DFT results

Q: What does MACE-MPA-0 (machine-learned potential) give for Ge2Sn2SeTe3 (C2/m)?
A: The shear modulus (Hill average) is 22.43 GPa, the Young's modulus (Hill average) is 56.82 GPa, the Poisson's ratio (Hill average) is 0.266, the longitudinal speed of sound in a polycrystal is 3.393 km/s, the transverse speed of sound in a polycrystal is 1.915 km/s and the elastic Debye temperature is 207.2 K.

Task: estimate the EAM (force field) result for orthorhombic TiNiCu4Al2 intermetallic (Pmmm).
Answer: shear modulus (Hill average) 23.69 GPa, Young's modulus (Hill average) 64.64 GPa, Poisson's ratio (Hill average) 0.364, longitudinal speed of sound in a polycrystal 4.235 km/s, transverse speed of sound in a polycrystal 1.959 km/s and elastic Debye temperature 273.0 K

Task: estimate the PET-OMat-S (machine-learned potential) result for PrBiSe3 (Cmcm).
Answer: shear modulus (Hill average) 22.29 GPa, Young's modulus (Hill average) 59.23 GPa, Poisson's ratio (Hill average) 0.328, longitudinal speed of sound in a polycrystal 3.591 km/s, transverse speed of sound in a polycrystal 1.815 km/s and elastic Debye temperature 197.6 K

Task: estimate the PET-OMAD-S (machine-learned potential) result for triclinic Mg4Cd2Se3S3 (P1).
Answer: shear modulus (Hill average) 14.91 GPa, Young's modulus (Hill average) 40.82 GPa, Poisson's ratio (Hill average) 0.369, longitudinal speed of sound in a polycrystal 4.438 km/s, transverse speed of sound in a polycrystal 2.024 km/s and elastic Debye temperature 232.6 K

Task: estimate the SevenNet-l3i5 (machine-learned potential) result for LuCu6Se8 (Fm-3m).
Answer: shear modulus (Hill average) 5.33 GPa, Young's modulus (Hill average) 15.42 GPa, elastic constant C11 56.71 GPa, elastic constant C12 45.38 GPa, elastic constant C44 5.11 GPa and Poisson's ratio (Hill average) 0.448

Task: estimate the r2SCAN meta-GGA result for cubic PbHg3Te4 (lead mercury telluride) (P-43m).
Answer: shear modulus (Hill average) 3.23 GPa, Young's modulus (Hill average) 9.41 GPa, elastic constant C11 41.72 GPa, elastic constant C12 31.83 GPa, elastic constant C44 2.42 GPa and Poisson's ratio (Hill average) 0.455

Q: What does r2SCAN+rVV10 give for trigonal SiSb4S7 (P-3m1)?
A: The shear modulus (Hill average) is 25.06 GPa, the Young's modulus (Hill average) is 62.04 GPa, the elastic constant C11 is 105.0 GPa, the elastic constant C12 is 29.15 GPa and the elastic constant C13 is 19.55 GPa.

Q: What does PET-OMat-S (machine-learned potential) give for orthorhombic HfZr3Mo2Si4 (hafnium zirconium molybdenum silicide) (Imma)?
A: The shear modulus (Hill average) is 108.1 GPa, the Young's modulus (Hill average) is 264.4 GPa, the highest zone-centre vibration of the computed cell is 442.1 cm⁻¹, the energy relative to the Amm2 order is 0.007 meV/atom, the Poisson's ratio (Hill average) is 0.222 and the longitudinal speed of sound in a polycrystal is 6.415 km/s.